Simulation summary

HSE06 (partly with r2SCAN force constants) + T-matrix and Boltzmann transport run on 4H-SiC [No. 186], Cl_C, polytype 4H, site C_h, q = -1, N_def = 1E20 cm^-3, carrier scattering excluded, direction-averaged (remark: the same calculation in r2SCAN missed its lab check on dopants that give free carriers; the defect's scattering is probably a little low; from a small supercell, whose images affect the defect strongly) finished: reduction of the lattice thermal conductivity at 300 K = 52 %, added thermal resistivity at 300 K = 2.3 m K/kW